## germanium, W_Ge defect, lowest-energy configuration for each charge state
r2SCAN results
remark: the spin is unsure; one charge would lose its carrier to a band
transition level above valence band (0/-1): 0.53 eV
pressure coefficient of the transition level's height above the valence band (0/-1): -4 meV/GPa
pressure coefficient of the transition level's depth below the conduction band (0/-1): 51 meV/GPa

## Cl_O in amorphous In-Ga-Zn-O (In:Ga:Zn = 1:3:2), at EF = E_CBM, against ½Cl₂ and ½O₂
HSE06 results
remark: a learned potential made the glass; not checked against measurements
standard deviation over sites of the formation energy (charge +1): 0.30 eV

## the gas-phase reaction [InEtCl2]2 → 2 InEtCl2
a collision-limit estimate on ωB97M-V//PBE0-D3(BJ) results
remark: not checked against measurements
log10 of an upper bound on the high-pressure rate constant in s⁻¹ (200 °C): 4.6
log10 of an upper bound on the high-pressure rate constant in s⁻¹ (300 °C): 7.3
log10 of an upper bound on the high-pressure rate constant in s⁻¹ (400 °C): 9.2

## fluorinated monoclinic HfO₂(1̄11) surface at a F coverage of 18.3 nm⁻², reaction Hf(OCH3)2* + F* + Si(CH3)3(OCH3)(g) → Hf(OCH3)3* + SiF(CH3)3(g) at a top Hf atom (originally bonded to already come out onto the surface, 6.3 Å from its site, and has 6 F), surface: rebuilt, cell area: 1.31 nm²
HSE06-D3(BJ)//r²SCAN+rVV10 results
remark: not checked against measurements; includes a rearrangement of the surface; the surface has many rebuilt forms, and lower ones may exist; the surface is metastable, as it has a lower form
reaction energy of the ligand's uptake: -0.35 eV

## the gas-phase ion-pair formation e⁻ + TiCp(OMe)2 → Ti(OMe)2⁺ + Cp⁻ + e⁻
r²SCAN-D4//ωB97X-D3(BJ) results
remark: not checked against measurements
thermochemical threshold energy at 0 K: 8.64 eV

## reaction ZrHF₂(g) → ZrF₂(g) + H(g)
CCSD(T)//ωB97X-D3(BJ) results
remark: not checked against measurements; a ground state's spin is unsure
bond dissociation energy at 0 K: 3.25 eV

## monoclinic hafnium oxide, Irᵢ defect, lowest-energy configuration for each charge state
HSE06 results
remark: not checked against measurements
relaxation volume (charge -1, Fermi level at the valence band top): 10.3 Å³
relaxation volume (charge -1, Fermi level at the conduction band bottom): 10.2 Å³
slope of the formation energy with tensile biaxial strain in the (001) plane (charge -1, Fermi level at the valence band top): -243 meV/%
slope of the formation energy with tensile strain under uniaxial stress along [100] (charge -1, Fermi level at the valence band top): -70 meV/%

## disilicon dinitride oxide (space group No. 36), Zn_Si defect, charge +1, spin 3/2, about C1 symmetry, nucleus: Zn with 1 O at 1.81 Å and 3 N at 1.92 to 1.97 Å, part of the defect, 1.97 Å from the atom with the most spin
DD-PBE0 on HSE06 geometries results
remark: not fully relaxed
quadrupole coupling eQVzz/h of ⁶⁷Zn: -21.2 MHz
net spin on the atom (in its Voronoi cell): 0.035 electrons